compound, symmetry, functional, remark, formation energy [eV atom⁻¹]
ordered Cd₂Se₀.₅S₀.₅Po, "Aem2, no. 39", r²SCAN+D3(BJ)+SOC, doubtful: it includes the strain energy of another functional's geometry, -0.48
Ag2HgSiSeTe3, Cm, AM05, doubtful: it includes the strain energy of another functional's geometry, -0.11